Ti3Mo3Al2 [Pmm2], on the lattice of W3Mo3Al2; r²SCAN+D3(BJ)+SOC; density of states within about 0.2 eV of the Fermi level 1.210 states/eV per atom
ZrAuAl [P63/mmc], -1.5% [11-20] uniaxial strain; DFT-LDA; density of states within about 0.2 eV of the Fermi level 0.722 states/eV per atom
Re2SSeTe2 [R3m]; HSE06 hybrid DFT; density of states within about 0.2 eV of the Fermi level 0.380 states/eV per atom; spin polarisation near the Fermi level 92.54 %; largest spin moment on one atom 0.954 μB
Mn3Pb [Fm-3m]; DFT (PBEsol) (remark: not the ground state); density of states within about 0.2 eV of the Fermi level 0.983 states/eV per atom; mean Fermi velocity 1.973 10⁵ m/s; spin polarisation near the Fermi level 39.89 %; elastic constant C11 131.6 GPa; elastic constant C12 144.0 GPa; elastic constant C44 46.68 GPa
TaW2MoP4 [Pmm2]; HSE06 hybrid DFT; density of states within about 0.2 eV of the Fermi level 0.369 states/eV per atom
Sc3FeO [Pm-3m]; r2SCAN meta-GGA; density of states within about 0.2 eV of the Fermi level 0.944 states/eV per atom; spin polarisation near the Fermi level 40.80 %; largest spin moment on one atom 2.878 μB
ZrPdNiSn [F-43m]; mBEEF; density of states within about 0.2 eV of the Fermi level 0.481 states/eV per atom; mean Fermi velocity 4.595 10⁵ m/s
AgPtNiZn [I-4m2], in the MgPtNiZn lattice; AM05; density of states within about 0.2 eV of the Fermi level 0.518 states/eV per atom; mean Fermi velocity 5.238 10⁵ m/s; largest spin moment on one atom 0.000 μB
V2Te [P4/nmm], in the Ta2Te lattice; HSE06+D3(BJ); density of states within about 0.2 eV of the Fermi level 0.420 states/eV per atom
HfCo2Ga [Fm-3m], -3% uniaxial strain along [111]; LDA (VWN); density of states within about 0.2 eV of the Fermi level 0.667 states/eV per atom; mean Fermi velocity 2.820 10⁵ m/s; spin polarisation near the Fermi level 22.21 %; largest spin moment on one atom 0.428 μB
Nb3B2 [P4/mbm]; SOGGA; density of states within about 0.2 eV of the Fermi level 0.286 states/eV per atom
Ta2CrIr [P4/mmm], under 16 GPa; r2SCAN meta-GGA; density of states within about 0.2 eV of the Fermi level 0.586 states/eV per atom; mean Fermi velocity 4.186 10⁵ m/s
NiAs-type niobium monosulfide; DFT (PBEsol); density of states within about 0.2 eV of the Fermi level 0.652 states/eV per atom; mean Fermi velocity 5.442 10⁵ m/s
MnP-type tungsten phosphide, under biaxial strain of +4.5% in the (001) plane, other dimensions fixed; WC; density of states within about 0.2 eV of the Fermi level 0.527 states/eV per atom
Mo3Al5 [Fmm2]; SCAN; density of states within about 0.2 eV of the Fermi level 0.593 states/eV per atom
BaAuZnGe2 [I4mm]; HSE06 hybrid DFT; density of states within about 0.2 eV of the Fermi level 0.305 states/eV per atom
LaFeGe3 [I4mm], (001) plane strained biaxially by -0.75%; HSE06 hybrid DFT; density of states within about 0.2 eV of the Fermi level 0.322 states/eV per atom; energy relative to the unstrained cell 1.336 meV/atom; mean in-plane stress, positive in tension -1.566 GPa
IrRu3 [Cmmm]; r²SCAN+SOC; density of states within about 0.2 eV of the Fermi level 0.902 states/eV per atom; mean Fermi velocity 6.564 10⁵ m/s
Rb2NaCaF6 [Fm-3m], at 6 GPa; HISS (remark: doubtful: a missing or small moment may come from starting with too little spin, or none); density of states within about 0.2 eV of the Fermi level 1.281 states/eV per atom
La3PdAl3Si2 [P-62m]; LAK; density of states within about 0.2 eV of the Fermi level 0.489 states/eV per atom
antiperovskite Sc3SnC; PBEsol+SOC; density of states within about 0.2 eV of the Fermi level 0.504 states/eV per atom
Si5C [I-4m2], at 10 GPa; HSE06 hybrid DFT; density of states within about 0.2 eV of the Fermi level 0.020 states/eV per atom
V4CN [P-3m1]; r²SCAN+SOC; density of states within about 0.2 eV of the Fermi level 0.552 states/eV per atom
Y2Mn2Ga [Cmmm]; r2SCAN meta-GGA; density of states within about 0.2 eV of the Fermi level 0.821 states/eV per atom
Ta2Sn [I4/mmm]; r²SCAN+rVV10; density of states within about 0.2 eV of the Fermi level 0.388 states/eV per atom; mean Fermi velocity 5.463 10⁵ m/s
MgAu3In2 [P-3m1]; DFT (PBEsol) (remark: doubtful: it relaxed to a cell whose proportions differ from the given one's by over 8%); density of states within about 0.2 eV of the Fermi level 0.337 states/eV per atom; Drude plasma energy (mean over directions) 7.489 eV; Drude plasma energy (in the basal plane) 7.455 eV; Drude plasma energy (along c) 7.557 eV; resistivity times mean free path, ρλ (mean over directions) 10.66 10⁻¹⁶ Ω m²; resistivity times mean free path, ρλ (in the basal plane) 10.84 10⁻¹⁶ Ω m²
V5Ru [Cmmm], +1.5% biaxial strain in the (100) plane; SG4; density of states within about 0.2 eV of the Fermi level 1.000 states/eV per atom; energy relative to the unstrained cell 4.881 meV/atom; mean in-plane stress, positive in tension 3.966 GPa
D022 trinickel aluminide; DFT (PBEsol); density of states within about 0.2 eV of the Fermi level 1.265 states/eV per atom; mean Fermi velocity 1.840 10⁵ m/s; Drude plasma energy (mean over directions) 4.282 eV; Drude plasma energy (in the basal plane) 3.775 eV; Drude plasma energy (along c) 5.149 eV; resistivity times mean free path, ρλ (mean over directions) 8.319 10⁻¹⁶ Ω m²
ZrTe2 [R-3m]; HSEsol; density of states within about 0.2 eV of the Fermi level 0.157 states/eV per atom; mean Fermi velocity 4.452 10⁵ m/s
Sc3GeSe2 [Immm], -1.5% [100] uniaxial strain; r2SCAN meta-GGA; density of states within about 0.2 eV of the Fermi level 0.327 states/eV per atom; energy relative to the unstrained cell 1.837 meV/atom; uniaxial stress, positive in tension -1.905 GPa
HgCu2Bi [Pmmn]; N12; density of states within about 0.2 eV of the Fermi level 0.339 states/eV per atom
MnMoAl [P4/nmm]; PBEsol+SOC; density of states within about 0.2 eV of the Fermi level 0.853 states/eV per atom